DFT results

ωB97M-V//r2SCAN+rVV10 predicts that Hf(OEt)4 adsorbed on Si(100)-(2×1), with one Cl on each dimer atom (0.42 intact molecules per nm²) (remark: not checked against measurements; counts from the monomer, though the vapour can be largely dimers; at best metastable, as a reacted form is lower in r2SCAN+rVV10) has an Ead (negative values indicate attraction to the surface) of -0.72 eV. ωB97M-V//r2SCAN+rVV10 predicts that atomic O adsorbed on amorphous SiO2 with 2.1 OSiMe3 and 2.1 OH per nm² (coverage of 0.69 nm⁻²) (remark: not checked against measurements; distant slab atoms move, so it may depend on the cell's size; one small patch, and a learned potential made the glass; the surface is metastable, as it has a lower form; at best metastable, as a reacted form is lower in r2SCAN+rVV10; a bond of the surface opens) has an Ead (negative values indicate attraction to the surface) of -1.75 eV and an adsorption energy per half O2 molecule consumed, free O2 as reference of 0.92 eV. optB88-vdW//rev-vdW-DF2 predicts that Co(CO)3(NO)/Si-terminated CoSi2(111) with an O precoverage of 2.7 nm⁻² (surface cell area 1.12 nm²) (remark: the same calculation in rev-vdW-DF2 missed its lab check on clean surfaces; the surface itself rearranges) has an adsorption energy, with more negative values meaning stronger binding of -0.66 eV and a coverage-induced change in adsorption energy from the clean surface (positive if weaker) of -0.14 eV. r2SCAN+rVV10//rev-vdW-DF2 predicts that the Ir(acac)3 adsorbate on the (111) face of Ir bearing an adlayer of 7.4 silicon atoms per square nanometer (1.61 nm² cell, acac: acetylacetonate) (remark: the same calculation in rev-vdW-DF2 missed its lab check on clean surfaces) has an adsorption energy, with more negative values meaning stronger binding of -2.76 eV and a coverage-induced change in adsorption energy from the clean surface (positive if weaker) of 0.30 eV. optB88-vdW//rev-vdW-DF2 gives N2 adsorbed on an aluminum-terminated γ-TiAl(110) slab (remark: the same calculation in rev-vdW-DF2 missed its lab check) an adsorption energy, with more negative values meaning stronger binding of -1.27 eV and an E_form using NH3 gas and H2 gas as references of 0.27 eV. rev-vdW-DF2//r2SCAN+rVV10 predicts that CH4 on clean monoclinic HfO2(001) (0.95 intact molecules per nm²) (remark: the surface is metastable, as it has a lower form) has an Ead (negative values indicate attraction to the surface) of -0.17 eV. r2SCAN+rVV10 predicts that Si(OEt)4 adsorbed on Ge(100)-(2×1), with one H on each dimer atom (0.78 intact molecules per nm²) (remark: not checked against measurements) has an Ead (negative values indicate attraction to the surface) of -0.57 eV. ωB97M-V//r2SCAN+rVV10 gives Si2Cl6 adsorbed on single-layer MoS2 without a substrate (0.72 intact molecules per nm²) (remark: not checked against measurements) an Ead (negative values indicate attraction to the surface) of -0.62 eV. rev-vdW-DF2 gives SiO on Si-terminated tetragonal MoSi2(112) (remark: this method missed its lab check; the surface itself rearranges) an adsorption energy, with more negative values meaning stronger binding of -2.44 eV and a formation energy relative to H2O(g), SiH4(g) and H2(g) of -1.14 eV. rev-vdW-DF2 gives CF on the bare tungsten (110) surface (0.88 intact molecules per nm²) (remark: the same calculation in r2SCAN+rVV10 missed its lab check) an Ead (negative values indicate attraction to the surface) of -5.60 eV. ωB97M-V//r2SCAN+rVV10 gives octafluorocyclobutane adsorbed on bare β-Ga2O3(010) (0.73 intact molecules per nm²) (remark: not checked against measurements; the surface is metastable, as it has a lower form) an Ead (negative values indicate attraction to the surface) of -0.64 eV. RPBE-D3//r2SCAN+rVV10 predicts that C2H6 adsorbed on bare MgO(100) (coverage 0.71 per nm², intact) has an Ead (negative values indicate attraction to the surface) of -0.33 eV.